Task: estimate the r2SCAN+U result for the titanium niobium vanadium oxide TiNb2V2O6 (Cmcm).
Answer: maximum local magnetic moment 2.19 μ_B, volume magnetization μ0M 0.00 T and lowest energy among non-FM spin configurations, referenced to FM -201 meV per magnetic atom

Q: What does DD-r2SCANH with spin-orbit coupling give for Zn3InPSe3 (R3m)?
A: The calculated Eg is 2.08 eV.

Q: What does HSE06 with spin-orbit coupling give for TlSbTe2 (R-3m)?
A: The SOC-included electronic gap at the HSE06 level is 0.00 eV, the E_inv (HSE06, negative for inverted bands) is 0.00 eV and the HSE06 topological band gap is 0.00 eV.

Q: What does r2SCAN meta-GGA give for K4BaZn6P6 (P312)?
A: The calculated Eg is 1.18 eV.

Task: estimate the r2SCAN+rVV10 result for the (110) facet of tetragonal SiS2.
Answer: E_vac − E_VBM 7.00 eV

Q: What does r2SCAN meta-GGA give for La5Ru4As2P2O6 (I4/mmm)?
A: The density ρ is 6.87 g/cm3, the cohesive energy (E_coh) is 6.29 eV/atom and the N(EF) is 0.259 per eV per atom.

Q: What does SCAN give for Bi2Rh2O7 pyrochlore?
A: The density ρ is 9.03 g/cm3 and the N(EF) is 0.45 per eV per atom.

Q: What does r2SCAN meta-GGA give for the (0001) facet of cesium zinc thallium germanide Cs6ZnTl6Ge6 (R-3m)?
A: The surface energy per unit area is 0.10 J/m^2.